HSE06 gives a pair made of Nb replacing Hf and C replacing O in baddeleyite-type HfO2 (charge +2, spin 1/2, on the O site with 3 Hf at a mean 2.08 Å, about C1 symmetry, nucleus: O with 1 Nb at 1.99 Å and 2 Hf at 2.12 to 2.20 Å, 2.59 Å from the atom with the most spin) a N_p↑ − N_p↓ in the atom's PAW sphere of 0.048 electrons.